{"formula": "PbBi2S4", "sg": "R-3m", "case": "isolated sheet, 2-layer-thick film", "xc": "HISS+SOC", "ionization energy [eV]": 6.79}
{"formula": "(0 0 1)-oriented BTO surface", "sg": "C2/m", "case": "12.1 Å thick film", "xc": "HSE06", "ionization energy [eV]": 6.98}
{"formula": "α-titanium(III) oxide", "case": "Ge_Ti defect, 1 of 16 replaced", "xc": "SevenNet-0 (machine-learned potential)", "substitution energy E_sub [eV]": 4.32}
{"formula": "(0 1 0)-oriented Zr2Mo3Si4 surface", "sg": "P21/c", "case": "10.1 Å thick film", "xc": "r2SCAN", "avg. NN distance rNN [Å]": 2.529, "distance between the top and bottom atomic planes of the slab [Å]": 8.726, "min. internuclear distance [Å]": 2.373}
{"formula": "Chevrel-phase SrMo6S8", "case": "Se_S defect (3-fold site), 1 of 16 replaced", "xc": "OFR2", "near-Fermi-level density of states (DOS, window half-width ≈ 0.4 eV) [states/eV per atom]": 0.505}
{"formula": "HfPtGe", "sg": "Pnma", "case": "H_i (q = 0) defect, 24-site supercell", "xc": "r2SCAN", "maximum host-atom displacement [Å]": 0.270}
{"formula": "(0 1 0)-oriented Ba2ZnSn surface", "sg": "P21/m", "case": "14.4 Å thick film", "xc": "HSE06", "electron affinity [eV]": 2.47}
{"formula": "(1 1 0)-oriented Ca2ZnO3 surface", "sg": "Cmc21", "case": "11.2 Å thick film", "xc": "HSE06", "remark": "doubtful: the cells may differ in a second way, such as a distortion that only some of them made, so their differences needn't come from the stated change", "electron affinity [eV]": 1.31}